Computed values

Compound & Space group & System & Method & Remark & ΔE$_f$ [eV atom⁻¹] & observed \\
\hline
In$_4$GaSb$_3$As$_2$ & Cm, monoclinic & - & DFT (LDA) & - & -0.14 & - \\
Y$_4$TiNi$_3$O$_{12}$ & P$\bar{1}$, triclinic & - & DFT-PBE & - & -2.52 & - \\
K$_2$AgVS$_4$ & Fddd, orthorhombic & - & DFT-r2SCAN & - & -1.13 & - \\
In2Te5 & Cmc21 & sheet, 1 layer & PBEsol+D3 & doubtful: it includes the strain energy of another functional's geometry & -0.06 & - \\
SnSi$_2$Ge$_3$ & I$\bar{4}$m2, tetragonal & - & PET-OMat-S (machine-learned potential) & - & 0.07 & - \\
ScGaN$_2$ & R$\bar{3}$m, rhombohedral & - & PET-OMAD-S (machine-learned potential) & - & -1.11 & - \\
Cs2AgAuI3Cl3 & Fmm2 & - & MACE-MPA-0+D3(BJ) (machine-learned potential) & - & -1.11 & - \\
TiSnSSe$_3$ & Pm, monoclinic & ultrathin sheet, 1 layer & PBE+D3(BJ) & - & -0.64 & - \\
Hf$_2$ZrC$_2$N & P2/m, monoclinic & - & DFT-PBEsol & - & -1.38 & - \\
In$_2$AlAs$_2$Sb & P3m1, trigonal & - & DFT-PBEsol & - & -0.18 & - \\
tetralithium silicate & Cmcm, orthorhombic & - & DFT-PBEsol & - & -2.43 & Li4SiO4 (P21/m): formation enthalpy -543.2 kcal/mol (single crystal, 298 K) \\
Sn3S4Te2 & P3m1 & - & MACE-MPA-0 (machine-learned potential) & doubtful: it includes the strain energy of another functional's geometry & -0.24 & - \\
1T-HfSe2 & P-3m1 & - & PBE+rVV10L & doubtful: it includes the strain energy of another functional's geometry & -1.33 & - \\
La$_4$Si$_3$O$_{12}$ & R$\bar{3}$m, rhombohedral & - & DFT-r2SCAN & - & -3.39 & - \\
Mg$_2$Sn$_2$SiGeO$_{10}$ & Cm, monoclinic & - & DFT (LDA) & doubtful: it includes the strain energy of another functional's geometry & -2.41 & - \\
ZrTi3O8 & C2/m & - & SCAN & doubtful: it includes the strain energy of another functional's geometry & -3.46 & - \\